DFT results

Task: estimate the DFT (r2SCAN) result for Fe on Al's site in luzonite Ga3AlAs4 [P-43m] (an ordered alloy).
Answer: iron Bader net charge at a total defect charge of 0 0.85 e and iron Bader net charge at a total defect charge of -1 0.73 e